formula, space group, case, functional, net magnetic moment [μB per atom]
FeAgO4, "I-4, tetragonal", ε_biax = +0.8% in the (100) plane, hybrid DFT (HSE06), 0.17